Computed values

Mg3Sc2Ru (P4/mmm) | DFT (PBEsol) | single-crystal elastic constant C33 57.70 GPa | single-crystal elastic constant C44 49.04 GPa | νH 0.260 | longitudinal acoustic velocity (polycrystalline average) 5.377 km s⁻¹ | transverse sound velocity vt of the polycrystalline aggregate 3.064 km s⁻¹ | Debye temperature from elastic wave velocities 370.0 K
NbRuSi2 (P4/nmm, No. 129) | DFT (PBEsol) | single-crystal elastic constant C33 291.4 GPa | single-crystal elastic constant C44 103.8 GPa | νH 0.277 | longitudinal acoustic velocity (polycrystalline average) 6.458 km s⁻¹ | transverse sound velocity vt of the polycrystalline aggregate 3.584 km s⁻¹ | Debye temperature from elastic wave velocities 485.8 K